Simulation summary

beta-Ga2O3 in C2/m, S migration by the interstitial mechanism, path: the lowest for long-range travel along one line, charge 0 / HSE06 (remark: a rival form or path lies close; not checked against measurements) / lowest principal value of the migration dipole tensor, P_saddle − ⟨P_ground⟩ with the ground state averaged over its orientations (positive when it dilates the lattice): -10.4 eV / intermediate principal value of the saddle-point elastic dipole tensor relative to the orientation-averaged ground state (positive = expansive): -4.4 eV / max. principal value of the migration dipole tensor, transition state minus orientational average of the ground state (> 0 for expansion): 3.6 eV
wurtzite AlN in P63mc, Au migration by the interstitial mechanism, path: the lowest for long-range travel within one plane, charge -1 / r2SCAN (remark: a rival form or path lies close; not checked against measurements) / lowest principal value of the migration dipole tensor, P_saddle − ⟨P_ground⟩ with the ground state averaged over its orientations (positive when it dilates the lattice): -0.3 eV / intermediate principal value of the saddle-point elastic dipole tensor relative to the orientation-averaged ground state (positive = expansive): 4.1 eV / max. principal value of the migration dipole tensor, transition state minus orientational average of the ground state (> 0 for expansion): 6.8 eV